Computed values

| Crystal | Symmetry | Case | Method | Remark | Result |
|---|---|---|---|---|---|
| orthorhombic KBa2BiO5 | Immm, no. 71 | -1.5% biaxial strain in the (010) plane, other dimensions held | LAK | doubtful | hole effective mass (harmonic mean over directions) 1.861 m_e |
| tetragonal Ga2SnTe | I-42d, no. 122 | +1.5% uniaxial strain along [100] | DFT-r2SCAN | - | calculated Eg^dir 0.203 eV |
| tetragonal RbHg4Bi3 | P4/mmm, no. 123 | - | WC | doubtful | electronic density of states near the Fermi level (within about 0.2 eV) 0.455 states/eV per atom |
| tetragonal SrMgPd2Hg | I-4m2, no. 119 | on the lattice of SrMgPd2Zn | PET-MAD-S 1.6 (machine-learned potential) | - | bulk modulus 90 GPa |